Computed values

With DFT (LDA), we obtain for polar orthorhombic (Pca21) Hf₀.₅Zr₀.₅O₂ with Zn on 3.12% of the cation sites and compensating vacancies on 1.56% of the O sites (-2% biaxially strained (001) film, disorder represented by a single Zr₁₆Hf₁₅ZnO₆₃ SQS, concerted polarization flip, polar and spacer layers exchanging roles) (remark: not checked against measurements) a ferroelectric switching energy barrier of 57.3 meV per formula unit, an energy difference between the reversed and initial states at fixed dopant positions of 26.1 meV per formula unit and a half of the polarisation reversal 2P_s along the c-axis of 57.9 μC/cm².
With DLPNO-CCSD(T)/CBS//B3LYP-D4 plus ωB97M-V/SMD solvation, we obtain for the aqueous reaction HOCl + SiH3(GeH3) → HCl + SiH3(OGeH3) (undissociated molecules at 1 mol/L in pure water, no explicit solvent) (remark: checked against only a few measurements) a reaction Gibbs energy ΔrG at 25 °C of -343.5 kJ/mol.
With RPBE//rev-vdW-DF2, we obtain for H transfer from adsorbed SiH₃Cl to the surface, leaving adsorbed SiH₂Cl, on Si-terminated C54-TiSi₂(111) already bearing 10.3 CH₃ per square nanometer (surface cell area 1.36 nm²) (remark: the surface itself rearranges; the layer rearranges into a lower form than its reference; the layer has a lower arrangement that the search missed; counts from the reactant's rearranged layer; the top may be too high, as its layer is in a higher form than the reactant's; may include a further rebuilding of the surface; the barrier may be too low, as DFT didn't follow the whole path; the reactant is unbound in this method, so this means little) a transition-state energy relative to the adsorbed reactant of 3.03 eV.
Calculations on thermal ALD of NiSi on Ni/Si-terminated NiSi(010) (axes b < a < c) from Ni(EtCp)2, then Si2H6 (doses: 10 Pa for 2 s then 100 Pa for 10 s, with 5 s purges) with a mean-field microkinetic model on r2SCAN+rVV10//rev-vdW-DF2 (worse than guessing on published processes) (remark: this model missed its lab check; growth from the precursor alone may be false; the model has no sink for the precursor's carbon, so any that stays limits growth; no growth of NiSi; that may be false, as this functional puts deposition too far uphill) yield a net growth per cycle of nickel at a deposition temperature of 100 °C of 0.00 atoms/nm² and a net growth per cycle of silicon at a deposition temperature of 100 °C of 0.00 atoms/nm².